Calculated properties

With HSE06, we obtain for Hg incorporated on the Ti sublattice in rutile titania (P4₂/mnm, no. 136) (spin-polarized, total moment 0 μB at charge state 0 and 1 μB at charge state -1, not the lowest-energy structure but a metastable one at charge state 0) (remark: one charge is never the lowest (negative U); depends on the cell's size; such values missed their lab check) a full width at half maximum of the emission band at 0 K for electron capture at charge 0 of 0.60 eV.